{"compound": "cubic SrCoO3", "system": "double counting: following, bands: r2scan, kelvin: 600", "method": "r2SCAN+DMFT at 600 K, paramagnetic", "DMFT spectral gap in the paramagnetic state [eV]": 0.0, "long-time μ_loc (DMFT) [μ_B]": 0.90, "instantaneous on-site magnetic moment m_inst (DMFT) [μ_B]": 1.55}
{"compound": "Sn2RuSe6", "space_group": "C2/m, no. 12", "system": "spin-unpolarized", "method": "r2SCAN+rVV10", "mean atomic volume [Å³/atom]": 24.2}